DFT results

r2SCAN+rVV10 gives a 4-atom Mg cluster on Ag(111) (lowest heaped or upright form) a d$_{min}$(Mg-Mg) in the cluster of 3.01 Å, a nearest-neighbour distance to surface Ag of 2.69 Å, a Σq_Bader over the cluster atoms of 2.52 e, a cluster net spin magnetic moment from Hirshfeld analysis of 0.0 μB and a binding energy of the cluster to the surface, relative to the free cluster in the same frozen geometry (positive if bound) of 4.21 eV.
r2SCAN+rVV10 predicts that the clean InP(110) surface with an adsorbed Mg_4 cluster (most stable flat-lying geometry) (remark: the flat form isn't level) has a d$_{min}$(Mg-Mg) in the cluster of 2.87 Å, a nearest-neighbour distance to surface P of 2.46 Å, a cluster net spin magnetic moment from Hirshfeld analysis of 0.0 μB and a binding energy of the cluster to the surface, relative to the free cluster in the same frozen geometry (positive if bound) of 6.06 eV.
r2SCAN+rVV10 predicts that Mg_4 on bare Si(100)-p(2×2) featuring buckled surface dimers, no passivation (most stable flat-lying geometry) has a d$_{min}$(Mg-Mg) in the cluster of 2.84 Å, a nearest-neighbour distance to surface Si of 2.54 Å, a cluster net spin magnetic moment from Hirshfeld analysis of 0.0 μB and a binding energy of the cluster to the surface, relative to the free cluster in the same frozen geometry (positive if bound) of 8.37 eV.